DFT results

Formula; Space group; System; Functional; Remark; Work function Φ [eV]
ThCd2; P6/mmm; (11-20) surface, 12.5 Å film; r2SCAN+D3(BJ)-ATM; -; 3.95
SrYSb; I4/mmm, No. 139; (001) surface, d_slab = 8.6 Å; PBEsol; -; 2.10
TiSnS2Se2; Imm2, No. 44; (110) surface, d_slab = 5.1 Å; PBEsol; doubtful; 5.07
La8PtAu2; C2/m, No. 12; (110) surface, d_slab = 5.0 Å; r2SCAN+D3(BJ); -; 2.63